formula; symmetry; system; method; remark; result
RhO(CH2CHCH2)* fragmentation step giving RhO* + CH2CHCH2* on an Rh(211) slab; -; -; harmonic transition-state theory on optB88-vdW//rev-vdW-DF2; the same calculation in rev-vdW-DF2 missed its lab check on barriers; "log10 of the forward rate coefficient in s⁻¹ at 200 °C 11.2; log10 of the forward rate coefficient in s⁻¹ at 300 °C 11.5; log10 of the forward rate coefficient in s⁻¹ at 400 °C 11.7; base-10 logarithm of the per-site reverse rate constant in s⁻¹ at 300 °C and unit coverages 6.8"
uptake of one C4H6O6 molecule by [NbO(OH)3(H2O)2](aq) to produce [Nb(C4H4O6)(OH)3(H2O)](aq) with loss of 2 H2O; -; ligand, in any protonation state: L-tartrate; r²SCAN-D4/SMD//B3LYP-D4 with 12 explicit outer waters; not checked against measurements, and ωB97M-V/SMD's mean absolute error on binding constants is 1.8 log units; common logarithm of the reaction equilibrium constant at 25 °C 7.0
gas-phase dissociative electron attachment e⁻ + SnH2(NMe3) → SnH(NMe3)⁻ (as loosely held pieces) + H; -; -; CCSD(T)//ωB97X-D3(BJ); not checked against measurements; minimum energy thermochemically required for the reaction at 0 K 2.34 eV
cubic Y2O3; -; pair made of the Y vacancy and an Al dopant on an Y site, C1-symmetric defect with net charge -3; r2SCAN; -; "average distance between the defect Al atom and 2 neighboring O atoms 1.793 angstrom; net μ_spin 0 μ_B"
a-In–Ga–Zn–O with cation ratio In:Ga:Zn = 5:1:6; -; "O atom (bonded to 1 In and 3 Zn; 2.58 Å from the defect) at interstitial H (charge -1; as a hydroxyl; nearest metals Zn at 2.4 Å, In at 2.6 Å, In at 2.8 Å, In at 2.9 Å and In at 3.1 Å)"; r2SCAN; "such values missed their lab check; a learned potential made the glass; metals trap two of the electrons, and in HSE06 such forms are almost never as stable as charge +1; includes a lasting rearrangement of the glass"; "¹⁷O quadrupole coupling C_Q (eQV_zz/h) 2.82 MHz; EFG tensor asymmetry 0.12"
TiN; Fm-3m; close-packed ledge of type B (triangular microfacet) on the (111) surface, N-terminated,, 1 ML step without reconstruction, from vicinal (331) (w_terrace = 6.0 Å), 2nd most stable step-edge termination at mid-range μ in PBEsol, CN_min = 2 (N), ΔN_N = +0.33 per period referenced to bulk and terraces; PBEsol; such dipoles came out smaller than the few measured ones; step-induced dipole moment μ per edge repeat (μ > 0 lowers the work function) -0.200 D
ZrCl4 adsorbed on β-Si3N4(0001) with 6.0 NH2 and 6.0 NH per nm²; -; coverage 0.67 per nm², intact; ωB97M-V//r²SCAN+rVV10; not checked against measurements; E_slab+ads − E_slab − E_ads,free -1.40 eV
gas-phase dissociative ionization e⁻ + GeH3(NEtMe) → GeH3⁺ + NEtMe + 2 e⁻; -; -; ωB97M-V//ωB97X-D3(BJ); not checked against measurements; minimum energy thermochemically required for the reaction at 0 K 10.84 eV
A-La2O3; -; C dopant on a La site, charge +3, spin 1, about C1 symmetry, nucleus: O with 5 La at 2.58 to 2.81 Å and 3 O at 2.73 to 2.92 Å, 4.26 Å from the atom with the most spin; r²SCAN on HSE06 geometries; "a lower, rearranged state exists; not fully relaxed"; "oxygen-17 quadrupole coupling constant (QCC) -14.3 MHz; net spin within the atom's Voronoi cell 0.824 electrons"
one Sb atom on free-standing monolayer 1T-PtS2 with one S vacancy in the upper face; -; -; rev-vdW-DF2 on r²SCAN+rVV10 geometries; "not checked against measurements; may not be converged"; "top-to-bottom penetration barrier (Eb) from the as-landed adsorbed state 2.84 eV; activation energy for passing through the sheet from below, starting from the landing site 1.26 eV"
O2 surface species on ScSi(010) with Sc and Si in the topmost layer (axis lengths c < a < b); -; -; detailed balance with unit sticking on r²SCAN+rVV10//rev-vdW-DF2; "the same calculation in rev-vdW-DF2 missed its lab check on binding energies; the program warned about an electronic state"; "log10(kd/s⁻¹) for desorption at 200 °C -25.6; log10(kd/s⁻¹) for desorption at 300 °C -18.3; log10(kd/s⁻¹) for desorption at 400 °C -13.3"
gas-phase dissociative electron attachment e⁻ + GaMe2(OMe) → GaMe2 + OCH3⁻; -; -; PBE0-D3(BJ)//ωB97X-D3(BJ); not checked against measurements; minimum energy thermochemically required for the reaction at 0 K 2.48 eV